Calculated properties

fifth intermediate in the aqueous cleavage of the Si-N bond of Si(NH2)2F-NH2 (a cluster model of silicon nitride) by water (helped by H3PO4), 3 further explicit waters, etchant at 1 mol/L, associative path; at this point: adduct / ωB97M-V/SMD//B3LYP-D4 / Wiberg bond order between the central Si and the leaving N 0.46 / partial charge on the central Si from IAO population analysis 1.82 e / IAO charge on the leaving N -0.76 e